We ran r2SCAN+rVV10 on C12H6Br4 (C2/c, No. 15) and found that its average net Bader charge per C atom is -0.02 e, its average net Bader charge per H atom is 0.09 e and its average net Bader charge per Br atom is -0.08 e.
We ran r2SCAN+rVV10 on Tl3Bi3PaSe8 (R-3m) and found that its electric field gradient Vzz at Tl is -6.18 ×10²¹ V/m², its Tl quadrupolar asymmetry parameter ηQ is 0.43, its electric field gradient Vzz at Bi is 7.65 ×10²¹ V/m², its Bi quadrupolar asymmetry parameter ηQ is 0.57, its Bi quadrupolar coupling magnitude is 78.1 MHz and its position of the highest-frequency peak in the bismuth NQR spectrum is 12.7 MHz.
When intermetallic Zr2VIr3 (P63/mmc, No. 194) is calculated with r2SCAN meta-GGA, the worst-axis ρ0λ is 19.7 ×10⁻¹⁶ Ω m².
When magnesium iridium silicide (Mg2Ir3Si) (Cmmm, No. 65) is calculated with r2SCAN meta-GGA, the volume is 14 Å3/atom.
We ran r2SCAN meta-GGA on intermetallic SrPt3Au2 (P6/mmm, No. 191) and found that its shear elastic modulus is 58.4 GPa, its modulus of elasticity is 155 GPa, its lateral contraction ratio ν is 0.32, its ρ_calc is 15.1 g cm⁻³, its K is 146 GPa and its universal anisotropy index A^U is 0.21.
When intermetallic Co4Rh (I4/m, No. 87) is calculated with r2SCAN meta-GGA, the formation energy is 0.0 eV atom⁻¹.
We ran r2SCAN+rVV10 on patronite vanadium tetrasulphide and found that its largest magnetic moment from the spin density integrated over an atomic sphere is 0.96 μB and its energy difference E_non-AM − EAM between the most stable non-altermagnetic and altermagnetic orders is -53 meV per magnetic atom.
We ran r2SCAN+rVV10 on Tl2PaZr2Se6 (C2/m) and found that its Pa local moment is 0.96 μB and its Zr local moment is 0.47 μB.
When lithium thallium ruthenium chloride (LiTl2RuCl6) (P-3m1, No. 164) is calculated with r2SCAN+rVV10 shifted to the HSE06 gap, the zero-frequency electronic refractive index is 2.04, the high-frequency dielectric constant is 4.18, the refractive index at a wavelength of 589 nm is 2.18, the optical anisotropy Δn in the long-wavelength limit is 0.054, the 589 nm birefringence is 0.214 and the photon energy hν at the 1 per micron onset of direct absorption is 2.14 eV.
We ran r2SCAN meta-GGA on intermetallic YVFe11 (Imm2, No. 44) and found that its electronic DOS at the Fermi energy is 0.43 per eV per atom.
We ran r2SCAN+rVV10 on Te2Se (Pnnm, No. 58) and found that its electric field gradient Vzz at Te is 41.0 ×10²¹ V/m², its Te quadrupolar asymmetry parameter ηQ is 0.09, its electric field gradient Vzz at Se is -62.4 ×10²¹ V/m² and its Se quadrupolar asymmetry parameter ηQ is 0.07.
When KMn(CO3)F (P-6c2, No. 188) is calculated with r2SCAN+U, the O quadrupolar coupling magnitude is 7.40 MHz, the position of the highest-frequency peak in the oxygen NQR spectrum is 2.06 MHz, the electric field gradient Vzz at F is 6.44 ×10²¹ V/m² and the F quadrupolar asymmetry parameter ηQ is 0.00.
We ran HSE06 hybrid DFT on cesium barium osmium oxide (Cs2BaOsO6) (Fm-3m, No. 225) and found that its calculated band-gap energy is 2.3 eV.
When C9H14Cl2OTi (P21) is calculated with r2SCAN+rVV10, the H–C nearest-neighbor distance is 1.08 Å, the minimum C–C interatomic distance is 1.41 Å, the C–O nearest-neighbor distance is 1.43 Å, the Ti–C nearest-neighbor distance is 2.12 Å and the Ti–Cl nearest-neighbor distance is 2.30 Å.
When intermetallic Y2Rh2In3 (C2/m, No. 12) is calculated with r2SCAN meta-GGA, the free-carrier plasma frequency is 3.87 eV, the Fermi-surface rms average of vF is 5.23 ×10⁵ m/s, the ρ·λ is 18.4 ×10⁻¹⁶ Ω m², the minimum plasma energy ħω_p is 3.38 eV, the largest principal plasma frequency is 4.17 eV and the best-axis ρλ is 15.4 ×10⁻¹⁶ Ω m².
When strontium calcium fluoride (Sr2CaF7) (C2/m, No. 12) is calculated with r2SCAN meta-GGA, the Ca quadrupolar coupling magnitude is 1.65 MHz and the position of the highest-frequency peak in the calcium NQR spectrum is 0.353 MHz.